crystal & space group & method & remark & result \\
\hline
HfZn2Ga & P4/mmm, #123 & r2SCAN+rVV10, for the best-conducting or the mean polarisation & above a zero of ε1 at 1.49 eV that is too damped to count & lowest plasmon energy (best-conducting or mean polarization) 14.78 eV \\
Bi24V2O41 & P222, #16 & r2SCAN & without LO-TO splitting & ω_max(Γ) 819 cm⁻¹ \\
TiSn3O8(001) slab & Immm, #71 & r2SCAN & - & valence band maximum below the vacuum level 7.8 eV \\
Ti2FeSi2 & C2/m & r2SCAN & - & mean atomic volume 14 Å³/atom \\